Computed values

MgS/GaAs interface on Ge(110) by HSE06 + spin-orbit coupling -> ΔE_v (first layer relative to the second layer) -2.69 eV, calculated band gap E_g of the first layer 4.53 eV, calculated band gap E_g of the second layer 1.31 eV
β-Ga2O3/β-In0.25Ga1.75O3 interface on β-AlIn0.25Ga0.75O3(−201) by a dielectric-dependent hybrid + spin-orbit coupling (remark: this method failed a lab check: barrier for holes) -> ΔE_v (first layer relative to the second layer) -0.156 eV
SrSnO3/YScO3 interface on YScO3(001) by a dielectric-dependent hybrid + spin-orbit coupling -> ΔE_v (first layer relative to the second layer) -0.912 eV, calculated band gap E_g of the first layer 4.60 eV, calculated band gap E_g of the second layer 6.72 eV
Al0.6875Ga0.3125N/Al0.875Ga0.125N interface on GaN(0001) by HSE06 + spin-orbit coupling (remark: this method failed a lab check: barrier for holes) -> ΔE_v (first layer relative to the second layer) 0.0560 eV